| Crystal | Symmetry | System | Method | Remark | Result |
|---|---|---|---|---|---|
| amorphous mixed oxide of indium, gallium and zinc in the atomic proportions 4:1:1 | - | O atom (bonded to 3 In and 1 Ga at 1.93 to 2.28 Å), defect-free, quenched sample 6 | LAK on r2SCAN geometries | such values missed their lab check; a learned potential made the glass; the sign means little, as η is near 1 | oxygen-17 quadrupolar coupling C_Q -2.16 MHz |
| rhodium monosilicide | Pnma, orthorhombic | substitutional Au on the Si site, rich limits set by the pure elements or spontaneous vacancies, ignoring other compounds | r2SCAN | not checked against measurements | dissolution energy of Au from bulk Au (Rh-rich) 1.67 eV; dissolution energy of Au from bulk Au (Si-rich) 3.36 eV |
| the gas-phase oxidative addition RuCl2(CO)2 + CH3OH → RuH(CH3O)Cl2(CO)2 | - | - | r2SCAN-D4//ωB97X-D3(BJ) | the same calculation in ωB97M-V missed its lab check on activation energies | 298 K activation enthalpy for the singlet channel measured from the separated-reactant asymptote 103.1 kJ mol⁻¹ |
| reaction Rh(cod)(Cp)* → Rh(cyclo[CH2CH2CHCHCH2CHCHCH])(Cp)* + H* on Rh(211) precovered with 1.1 (Cp) per nm² | - | 1.78 nm² cell, cod: 1,5-cyclooctadiene | harmonic transition-state theory on optB88-vdW//rev-vdW-DF2 | the same calculation in rev-vdW-DF2 missed its lab check on clean surfaces' barriers; an adsorbate's ring lies on the surface, and has nearly left its metal; may be too fast, as any rise to the separated fragments isn't counted | log10 k_f(200 °C) in s⁻¹ 6.6; log10 k_f(300 °C) in s⁻¹ 7.8; log10 k_f(400 °C) in s⁻¹ 8.6 |
| bare AlN(10-10) | - | C atom (in C2H5Zn; bonded to 3 H and C) of the adsorbed product of the step ZnEt2 → ZnEt* + Et*, coverage 1.08 per nm² | HSE06 ΔSCF on r2SCAN+rVV10 geometries | not checked against measurements; the product may have lower forms | C 1s XPS binding-energy shift relative to C bonded to 3 H and C in gaseous diethylzinc (DEZ) -0.27 eV |
| SiH4* → SiH3* + H* on Ni/Si-terminated NiSi(111) with 1.9 EtCp/nm² preadsorbed | - | 1.54 nm² cell | rev-vdW-DF2 | this method missed its lab check on clean surfaces' barriers; the saddle has no imaginary mode on a rigid slab; the clean surface's cell may differ in width; the clean surface's value is doubtful; it binds differently on the clean surface | transition-state energy relative to that on the clean surface, both referenced to the gas phase -0.03 eV |
| adsorbed MoOF4 on Mo(110) with preadsorbed Al at 14.3 atoms/nm² | - | 1.12 nm² cell | r2SCAN+rVV10//rev-vdW-DF2 | the same calculation in rev-vdW-DF2 missed its lab check on clean surfaces; an adsorbed state may be short-lived; it may split as it lands | E_ads (negative if bound) -4.27 eV; adsorption energy penalty vs. the clean surface (positive = weaker binding) -0.08 eV |
| amorphous In-Ga-Zn oxide (In:Ga:Zn = 3:1:1) | - | Ga atom (bonded to 4 O; 3.13 Å from the defect) at interstitial H (charge -1; as a hydroxyl; nearest metals Ga at 2.4 Å, Zn at 2.5 Å, In at 2.6 Å, In at 2.8 Å and In at 2.9 Å) | LAK on r2SCAN geometries | such values missed their lab check; a learned potential made the glass; it may ionize in a larger cell; metals trap two of the electrons, and in HSE06 such forms are almost never as stable as charge +1; includes a lasting rearrangement of the glass | ⁷¹Ga quadrupolar coupling constant C_Q -12.3 MHz |
| bare C54-TiSi2(001) | - | surface Ti atom (bonded to 7 Si, and to N of the adsorbate; 0.1 Å above the adsorbate-free surface's top heavy atom) beside reacted Ti(NEtMe)4 (split into C9H24N3Ti (on Si and Ti) and C3H8N (on Ti)), coverage 0.64 per nm² | RPBE ΔSCF on r2SCAN+rVV10 geometries | its lab check passed, but had no case like this; the thin slab distorts; the surface is metastable, as it has a lower form; its calibration, in a metal, may not carry over; other products may be lower | BE(Ti 2p3/2) relative to the Fermi edge with single-line experimental calibration 453.93 eV |
| α-quartz SiO2(0001) with 9.7 F per nm² | - | etch step (*O)2SiF2 + H(g) → (*O)SiHF2 + *O• (H• breaking the Si-O back bond, from the Si side), 1.44 nm² cell | rev-vdW-DF2//r2SCAN+rVV10 | not checked against measurements | energy of adsorption before reaction (negative = favourable) -0.06 eV; reaction energy ΔE_r (product relative to isolated reactants) 1.67 eV |
| bare Al(111) | - | ordered monolayer of the phosphonic acid C12H27O3P (R-PO(OH)2 → RPO3* + H2, R = dodecyl), 4.15 molecules per nm², 2 per cell | optB88-vdW on rev-vdW-DF2 geometries | not checked against measurements; noisy by about 0.05 eV | substrate work function before coating 4.21 eV |
| amorphous In-Ga-Zn oxide (In:Ga:Zn = 1:1:4) | - | interstitial H (charge 0; as H on metal; nearest metals Zn at 1.7 Å, Zn at 1.7 Å, Zn at 3.3 Å, Ga at 3.4 Å and In at 3.5 Å) | HSE06 | not checked against measurements; a learned potential made the glass; the structure isn't a minimum in HSE06 | formation energy of this charge state above the mean of its two neighbours, positive if never stable, hydride only at -1 2.46 eV |
| the reaction Si3H8* + F* → SiH3SiH2SiH2* + HF* on Si-terminated TaSi2(10-12) precovered with 15.7 F per nm² | - | 1.53 nm² cell | harmonic transition-state theory on rev-vdW-DF2 | this method missed its lab check on clean surfaces' barriers; the surface itself rearranges; the layer rearranges into a lower form than its reference; the layer has a lower arrangement that the search missed; the barrier may be far too high, as the path may not begin at the reactant's lowest pose; the layer rearranges into a higher form than its reference, and a lower one may exist; the search may have missed a lower arrangement of the layer; may include a further rebuilding of the surface | log10 of the reverse reaction rate per site in s⁻¹ at unit coverages and 300 °C -4.2 |
| a single Sb adatom at an A step (with a square microfacet) of Zn(0001) | - | - | RPBE | - | energy at the lower step edge relative to the terrace -0.814 eV |
| amorphous gallium zinc oxide with an atomic Ga:Zn ratio of 1:2 | - | O atom (bonded to 1 Ga and 2 Zn; 3.38 Å from the defect) at an O vacancy (charge 0; the missing O was bonded to 3 Ga; nearest metals Ga at 1.4 Å, Ga at 1.7 Å, Ga at 2.4 Å, Zn at 3.4 Å and Zn at 3.7 Å) | r2SCAN | such values missed their lab check; a learned potential made the glass; includes a lasting rearrangement of the glass | oxygen-17 quadrupolar coupling C_Q 4.88 MHz; quadrupolar asymmetry 0.31 |
| N dangling bond (back-bonded to two Si atoms) with added F near the Si2N2O/Si(001) interface | - | 3.2 Å into the amorphous Si2N2O from interface 2 | HISS | one site in one model; the site was built around H, so may be tight; a lower structure may be missing; not checked against measurements | energy change on passivation, with atoms exchanged with F2 molecules and the Fermi level at the centre of the silicon band gap (negative if energy is released) -1.72 eV; energy of passivation by HF with elimination of 1/2 H2 (E_F midway between the Si VBM and CBM, negative if exothermic) 1.32 eV |
| beta-carborundum | - | substitutional Cu on the Si site, charge -1, 2 unpaired electrons, no free-carrier scattering | PBEsol (partly with r2SCAN force constants) + T-matrix and Boltzmann transport | the same calculation in r2SCAN missed its lab check on dopants that give free carriers; the defect's scattering is probably a little low; leaves out scattering by the defect's spin or reorientation; may not be converged in the phonon mesh; rough, as its electronic state depends on the k-points; sensitive to a small gap between the defect's levels | phononic thermal conductivity at 300 K with 1 × 10¹⁷ defects per cubic centimeter 474 W/(m·K); k_L (300 K, defect conc. 1e18 cm⁻³) 423 W/(m·K); 300 K lattice thermal conductivity at a defect density of 1E19 cm-3 279 W/(m·K); κ_latt(300 K) at a defect concentration of 1×10²⁰ cm⁻³ 106 W/(m·K) |
| V_O+N near the SiO2-on-Si(001) interface (model 3) | - | 0.3 Å into the Si from interface 1 | r2SCAN | one site in one model; a metastable level in HSE06; includes a wider rearrangement of the stack; its depth differs with its charge; the same calculation in HSE06 missed its lab check | ε(+1/0) − E_VBM, Si 0.33 eV |
| the transition state in the aqueous cleavage of the Si-H bond of SiH2(GeH3)-H (a cluster model of SiGe) by HF with H3O⁺ | - | 3 further explicit waters, etchant at 1 mol/L, its parts already together, direct path with no adduct; at this point: Si-F forms, Si-H breaks and 3 H transfers | B3LYP-D4/C-PCM | - | distance between the central Si and the leaving H 1.698 Å; magnitude of the imaginary vibrational frequency 923 cm-1; length of the forming Si–F bond 1.806 Å; bond angle between the attacking and departing groups 178 degrees |
| Ir interstitial in hydrogenated amorphous silicon (a-Si:H, 10 at.% H) | - | mean over cells' lowest sites | PBEsol on r2SCAN geometries | not checked against measurements; a learned potential made the glass; an electronic state is unsure | (+/0) CTL above the VBM 0.34 eV; (0/−) CTL above the VBM 0.52 eV |
| anatase-type TiO2 with Ti-site co-doping by 1 Sc and 1 P per 16 formula units | - | lowest arrangement found, stress-free, space group P1, the ideal anatase cell's axes a ≤ b | PBEsol on r2SCAN+rVV10 geometries | this method missed its lab check | electronic contribution to the permittivity along a 6.57; electronic dielectric constant ε_∞ along b 6.07; optical permittivity ε_∞ along c 5.67 |
| hydroxylated anatase TiO2(001) surface (4.7 terminal OH/nm²) | - | Xe atom (no bond to the surface) of reacted XeF2 (split into Xe (with no bond to the surface) and 2 × F (on Ti)), coverage 0.78 per nm² | r2SCAN ΔSCF on r2SCAN+rVV10 geometries | its lab check passed, but had no case like this; the real surface's full reconstruction is left out; other products may be lower | binding energy E_b of the xenon 3d5/2 level with respect to the vacuum level of the surface without adsorbates (calibrated to one measured line) 675.12 eV |
| wz-BeO with a cation-site Zn concentration of 50% | - | stress-free, one quasi-random Be24Zn24O48 cell, lowest unconstrained path found for polarization reversal in 48 formula units | r2SCAN+rVV10 | - | volume per cation at the transition state 18.46 Å3; axial ratio c/a of the saddle-point configuration 1.634; calculated bandgap (at the transition state) 2.68 eV |
| HfN(001)/Pca2_1-Hf0.5Zr0.5O2(001)/HfN(001) capacitor under short-circuit boundary conditions | - | 8 cation planes thick, ordered alloy, rock-salt HfN strained to fit the film, abrupt single-domain model, polarization counted from cubic fluorite | r2SCAN+rVV10 | this method missed its lab check; includes any change in the interface's bonding | change in the interfacial barrier E_C − E_F on ferroelectric switching (P away from minus toward the electrode) 0.99 eV; effective electrode screening length (λ_eff) 0.103 Å |
| clean Ge(100)-p(2×2) with buckled dimers | - | surface Ge atom (bonded to 3 Ge, and to Br of the adsorbate; 0.5 Å below the adsorbate-free surface's top heavy atom; one of 2 alike) beside reacted Br2 (split into 2 × Br (on Ge)), coverage 0.78 per nm² | r2SCAN on r2SCAN+rVV10 geometries | other products may be lower | Q_Bader of Ge (ground state) 0.36 e; final-state Bader charge of Ge, including the core-hole charge 0.07 e; range of initial-state Ge 3d5/2 core-level shifts among like atoms (max − min) 0.18 eV |
| bilayer WSSe along the AbA BcB → AbA CaC sliding path (bottom layer Se-W-S, top layer S-W-Se, read upward) | - | under a vertical pressure of 8 GPa, sites lettered from the bottom, anions in capitals | rev-vdW-DF2 | not checked against measurements; sensitive to the choice of valence shells | line energy of a shear domain wall in the Frenkel-Kontorova model 1.892 eV/nm; tensile domain wall energy (Frenkel-Kontorova model) 2.978 eV/nm; domain wall width w_tensile (FK model) 3.32 nm |
| the gas-phase reaction Hf(N(CH3)2)3Cp + Si(NH2)4 → Hf(N(CH3)2)2(NH2)Cp + Si(NH2)3(N(CH3)2) | - | second reactant: a molecular model of an amino group; surface modeled: silicon nitride | ωB97X-D3(BJ) | - | ΔS_TS (298 K, 1 bar, singlet, step 1 of 2, vs. separated reactants) -229.3 J/(mol K); ZPE correction to the TS enthalpy relative to the isolated reactants (singlet surface, step 1 of 2) 10.9 kJ mol⁻¹ |
| O-deficient monoclinic Hf0.5Zr0.5O2 (P21/c) with 3.12% of O sites vacant and uncompensated | - | clamped to the polar phase's (001) plane at -2% biaxial strain, in its own lowest orientation, one quasi-random Hf16Zr16O62 cell | PBEsol | not checked against measurements | mean static dielectric constant at fixed strain 18.9; static ε^S_33 in the film frame, long axis along the normal and twofold axis in the plane 16.0; one third of the trace of the optical dielectric tensor 5.68; minimum principal value of the static relative permittivity tensor at fixed strain 15.8; intermediate principal static dielectric constant at constant strain 19.5; largest principal static dielectric constant at fixed strain 21.3 |
| amorphous GeSe | - | reaction Ge-Ge + NH3 → Ge-NH2 + H-Ge of one molecule with one Ge-Ge bond, at one 2.6 Å bond picked as typical, with the attacked Ge bonded to 3 Se and 1 Ge, and the leaving Ge to 2 Se and 1 Ge at angles of 94° and 103° to the bond, at the transition state | r2SCAN+rVV10 | a learned potential made the glass; the attacked bond doesn't fully break | imaginary frequency ν‡ with the rest of the glass network frozen 1064 cm-1; interatomic distance between the attacked and leaving germanium atoms 2.54 Å; distance from the molecule-derived N to the attacked Ge site 1.93 Å; separation between the incoming molecule's N and the transferred H 1.67 Å; d(Ge_leaving–H_transferred) 1.64 Å |
| iridium monosilicide | Pnma, orthorhombic | MnP-type structure, axes b < a < c, in shear on (101) along [010], other stresses relaxed | RPBE | not checked against measurements; in r2SCAN an instability sets in before the peak | critical engineering shear strain at the stress peak 19.6 % |
| (Y, Li) co-doped anatase TiO2 (1 Y_Ti + 1 Li_i in 16 f.u.) | - | lowest arrangement found, stress-free, space group P1, the ideal anatase cell's axes a ≤ b | LDA | not checked against measurements; the cell is polar, so this may be a frozen ferroelectric's response; includes local shifts around the defects | ionic polarization P_ion (nominal charges) 2.0 μC cm⁻² |
| amorphous In-Ga-Zn oxide (In:Ga:Zn = 1:4:1) | - | Ga atom (bonded to 4 O; 2.76 Å from the defect) at an O vacancy holding two H (charge +2; as one H on metal and a hydroxyl; the missing O was bonded to 3 Ga; nearest metals Ga at 1.5 Å, Zn at 2.9 Å, Ga at 3.0 Å, Ga at 3.0 Å and Ga at 3.0 Å) | r2SCAN | not checked against measurements; a learned potential made the glass; includes a lasting rearrangement of the glass; without the cell's charged background, about 0.2 eV higher per unit of positive charge; with the core hole its sign may differ | initial-state Ga 1s core-level binding energy shift relative to the Ga average in the defect-free film 0.41 eV; initial-state Ga 1s core-level shift (CLS) from the same atom's binding energy in the pristine structure 0.27 eV |